First-principles data

formula  space group  system  theory  remark  result
TlAgS  Pnma  electrons  r²SCAN + SOC  The undoped crystal's own electrons and holes change the coefficient by 10 μV/K or more up to 10¹⁸ per cm³ at 600 K and up to 10¹⁹ at 900 K, and the second set's often at heavier doping and lower temperature too. Those values hang on the gap, and on giving electrons and holes the same relaxation time. r2SCAN usually makes a gap too narrow. HSE06 gives these bands a gap of 0.98 eV  Seebeck coefficient S at T = 900 K and doping concentration 1e+18 cm⁻³ -158 μV K⁻¹; Seebeck coefficient S at T = 900 K and doping concentration 1e+19 cm⁻³ -309 μV K⁻¹; Seebeck coefficient S at T = 900 K and doping concentration 1e+20 cm⁻³ -166 μV K⁻¹; Seebeck coefficient S at T = 900 K and doping concentration 1e+21 cm⁻³ -97 μV K⁻¹
LiNb3O8  C2/c  electrons  HSE06 + SOC  -  peak τ-scaled power factor σS²/τ at 300 K 11 ×10¹⁰ W/(m K² s); peak τ-scaled power factor σS²/τ at 600 K 21 ×10¹⁰ W/(m K² s); peak τ-scaled power factor σS²/τ at 900 K 26 ×10¹⁰ W/(m K² s)
rhombohedral RbEuO2  R-3m  temperature: 300 K  r2SCAN  -  upper cut-off frequency enclosing 50% of the integrated spectral thermal conductivity κ(ω) for 100 nm grains 86 cm-1; upper cut-off frequency enclosing 90% of the integrated spectral thermal conductivity κ(ω) for 100 nm grains 167 cm-1
triclinic Ba2Ni7F18  P-1  -  r²SCAN+U  -  magnetic moment per atom 0.07 μB per atom